1. tetragonal Ti2V2Mn (space group I4/mmm), (110) surface, 6.4 Å film: DFT (PBEsol) vacuum work function 4.71 eV
2. tetragonal NbPd14Al (space group P4/mmm), neutral Pd-site vacancy (V_Pd) (site 4 of 5), 32-atom cell, from the pure elements: DFT (r2SCAN) ΔE_f 1.22 eV
3. ScNbGe (space group P4/nmm): SCAN+rVV10 DOS within ~0.2 eV of E_F 0.950 states/eV per atom
4. Ba4GeTeI2 (space group P2/m), neutral Ge-on-Te antisite, 32-atom cell, from the pure elements: DFT (r2SCAN) ΔE_f 3.51 eV
5. Sn4S3Se3Te2 (space group Pm), As substituting for S (site 3 of 3), 1 in 6: DFT-LDA DOS within ~0.4 eV of E_F 0.263 states/eV per atom
6. monoclinic NbW2S3Te3 (space group Cm), nanosheet, 1 layer: rVV10 DOS within ~0.2 eV of E_F 0.469 states/eV per atom
7. orthorhombic Mg2NiGa3 (space group Cmcm), (010) surface, 12.7 Å film: DFT (r2SCAN) surface energy γ 1.19 J/m²
8. Rh3NiAl4 (space group P4/mmm): v2-sregTM R(589 nm) 47.42 %, n(589 nm) 2.568, optical constant k at λ = 589 nm 2.609, n(193 nm) 2.169, optical constant k at λ = 193 nm 1.724
9. monoclinic Sn2S3Se (space group C2), Sb-on-S substitution (Sb_S) (site 2 of 2), 1 in 18: DFT (r2SCAN) cell spin magnetic moment 1 μB, max. atomic spin moment m_s 0.347 μB
10. tetragonal Sr11Ca (space group P4/mmm), neutral native Sr interstitial (Sr_i), 24-atom cell: DFT (r2SCAN) DOS within ~0.4 eV of E_F 1.208 states/eV per atom
11. TaAlB (space group Cmcm), (100) surface, 9.9 Å film: DFT (r2SCAN) DOS within ~0.2 eV of E_F 0.533 states/eV per atom
12. monoclinic Sc2C3N6 (space group C2/m): DD-r²SCANH calculated largest E_g near the Fermi energy 3.379 eV, calculated electronic gap between occupied and empty levels 3.379 eV
13. Be4B (space group P4/nmm), (100) surface, 8.3 Å film: rev-vdW-DF2 (remark: doubtful: it includes the strain energy of another functional's geometry) surface energy γ 2.29 J/m²
14. HP2-SiS2: DD-RSH-CAM calculated largest E_g near the Fermi energy 4.743 eV, calculated electronic gap between occupied and empty levels 4.743 eV
15. orthorhombic CaTl2O4 (space group Cmcm): PBE0 calculated largest E_g near the Fermi energy 1.715 eV, calculated electronic gap between occupied and empty levels 1.715 eV
16. monoclinic MgAg8Sn2 (space group C2/m), (001) surface, 12.7 Å film: hybrid DFT (HSE06) vacuum work function 4.25 eV
17. orthorhombic VMo2TaS8 (space group Pmm2), neutral Mo-site vacancy (v_Mo) (site 2 of 2), 24-atom cell, from the pure elements: PET-OMat-S (machine-learned potential) (remark: doubtful: it includes the strain energy of another functional's geometry) ΔE_f 5.02 eV
18. tetragonal Ti2Ge (space group I4/mcm), In-on-Ge substitution (In_Ge), 1 in 8: DFT (r2SCAN) length of lattice vector a 6.228 Å, lattice parameter c 5.116 Å, average distance from the impurity site to the 10 nearest atoms 2.733 Å, ΔV_atom/V_atom 2.444 %
19. monoclinic LiVTiSe4 (space group Cm), (010) surface, 3.5 Å film: DFT (PBEsol) valence band maximum below the vacuum level 5.29 eV
20. rhombohedral MgCd3S2Se2 (space group R3m): r²SCAN+D3(BJ)-ATM direction-averaged hole mass m_h (harmonic mean) 0.383 m_0
21. SrAg2GaSn (space group Imm2), (010) surface, 4.5 Å film: BLYP vacuum work function 2.89 eV
22. cubic SrCaAuAg (space group F-43m), (110) surface, 5.2 Å film: MS0 (remark: doubtful: it includes the strain energy of another functional's geometry) surface energy γ 0.48 J/m²
23. hexagonal Sc4P3Te (space group P63/mmc), neutral native Te interstitial (Te_i), 48-atom cell: MVS DOS within ~0.4 eV of E_F 0.280 states/eV per atom
24. D019 MoCo3: r²SCAN-L DOS within ~0.4 eV of E_F 0.838 states/eV per atom, near-E_F spin polarization 1.83 %, max. atomic spin moment m_s 0.519 μB